Simulation summary

We ran VASP (r²SCAN) on GaP with 1×10¹³ cm⁻³ Zn at +0.45% strain and found that its dopant ionization energy is 54.5 meV, its root-mean-square radius √⟨r²⟩ is 2.13 nm and its temperature at which carriers freeze out is 60.2 K. We ran DFT-r2SCAN on ErOs2Ta in No. 123 and found that its atomic volume is 17 A^3/atom. We ran DFT-r2SCAN on Cu2O4S in No. 70 and found that its formation energy is -1.0 eV/atom. When it is measured, the formation enthalpy is -748 kJ/mol (298.15 K). When CoLaO9Si3 in No. 188 is calculated with DFT-r2SCAN, the atomic volume is 12 A^3/atom. We ran DFT-r2SCAN on Cs2InLi3S4 in No. 72 and found that its atomic volume is 25 A^3/atom. When Na-doped SnSe (10^18.85 cm⁻³) grown at 300 °C with an anion share of 1 is calculated with VASP (PBEsol with hybrid band edges) (remark: in holes, at the solubility limit), the base-10 logarithm of the doping limit per cm³ is 19.42. When CrN2S2Tb2 in No. 139 is calculated with DFT-r2SCAN (remark: 4f levels left out), the calculated band gap is 0.0 eV. We ran RPBE on the (201) surface of InRh2Th2 in No. 127 and found that its adsorption energy of atomic nitrogen at the GGA-RPBE level is -1.05 eV. We ran DD-RSH-CAM on B3Cl3K in No. 148 and found that its calculated band gap is 5.9 eV. We ran DFT-PBE on the (10-14) surface of La2PTe in R-3m and found that its work function is 2.9 eV. When CsLiF2 in C2/c is calculated with DFT-r2SCAN, the formation energy is -3.0 eV/atom. When Ti4As5 in P-6m2 is calculated with DFT-r2SCAN, the atomic volume is 18 A^3/atom. We ran r²SCAN+rVV10 on the (010) surface of GaS3Sc in No. 36 and found that its semilocal ionization energy is 6.77 eV and its semi-local DFT electron affinity (EA) is 4.81 eV. We ran our DFT code (LDA) on the type-B CoSi2/Si interface at a doping concentration of 3 × 10²⁰ cm⁻³ and found that its W_sep is 3.24 J/m^2, its Fermi-level penetration into the slab's own bands is 0.00 eV, its log10 of the n-type contact resistance-area product is -9.02 Ω cm² and its log₁₀(p-type contact resistivity ρc) is -9.08 Ω cm². We ran DFT-r2SCAN on AlN: AlN with 1 C and 3 O added, and 1 Al and 2 N removed, in charge state −1, structure 9ed55f and found that its E_rel (start = 0) is -7.74 eV. When the (112) surface of B2CLaPt2 in No. 139 is calculated with DFT-r2SCAN, the surface energy per unit area is 1.1 J/m^2.